First-principles data

crystal	space group	system	method	remark	E_surf [J/m2]
(102)-oriented Fe2Ir surface	I4/mmm, tetragonal	-	r²SCAN	-	2.62
Ca2Al3Si	R-3m	(10-11) surface	r²SCAN	-	1.03
(122)-oriented CdGaSbS surface	Pmn2_1, orthorhombic	-	r2SCAN+rVV10	-	0.60
B2 TiZn	Pm-3m	(221) surface	r²SCAN	-	2.21
(10-10)-oriented ScAlCO surface	P6_3mc, hexagonal	-	r²SCAN	-	1.62
(101)-oriented MnNiAl2 surface	P4/mmm, tetragonal	-	r²SCAN	-	1.93
(100)-oriented Ag2PdP2O7 surface	C2/c, monoclinic	-	r2SCAN+rVV10	-	0.72
(110)-oriented cubic antiperovskite Ca3SbN surface	-	-	r²SCAN	-	1.01
(112)-oriented Sr4Sb2O surface	I4/mmm, tetragonal	-	r2SCAN+rVV10	perhaps lowered by a distortion	0.49
(101)-oriented LiPrGe2 surface	Pnma, orthorhombic	-	r²SCAN	-	0.93
KSrCl3	R-3	(0001) surface	r2SCAN+rVV10	-	0.22
Rb2AsCl5	I4mm	(100) surface	r2SCAN+rVV10	-	0.22
(10-10)-oriented Lu2Fe3O7 surface	P6_3/mmc, hexagonal	-	r²SCAN	-	1.01
(10-14)-oriented sodium indate surface	R-3m, rhombohedral	-	r²SCAN	-	0.79
(331)-oriented half-Heusler ZrRhSb surface	-	-	r2SCAN+rVV10	may be polar	2.12
(331)-oriented C15 SrAl2 surface	-	-	r²SCAN	-	0.77